DFT results

Within r2SCAN + T-matrix and Boltzmann transport, Y on C's site in 4H-SiC (P63mc) (4H polytype, quasi-cubic (k) C site, charge +3, Y relaxed off the site, like an interstitial beside a vacancy, no free-carrier scattering, 1e20 defects/cm³, averaged over directions) (remark: this method missed its lab check on dopants that give free carriers; the defect's scattering is probably a little low) is found to have a lattice thermal conductivity at 300 K with defect scattering from force-constant changes only of 178 W/(m K).